Simulation summary

Compound	System	Theory	Remark	Base-10 logarithm of the reverse rate coefficient in s⁻¹ at 250 °C	log10 of the reaction probability per impingement at T = 250 °C
clean (110) facet of W	reaction C3H7O* + H2O → iPrOH + OH* at a full inhibitor layer of isopropanol (bound by iPrOH → C3H7O* + ½ H2; 4.0 per nm²), cell footprint 1.48 nm², gas pressure set to 10 Pa	transition-state theory on optB88-vdW//r2SCAN+rVV10	r2SCAN+rVV10 missed its lab check on layers' densities and losses; the top comes before the co-reactant splits	11.1	-5.0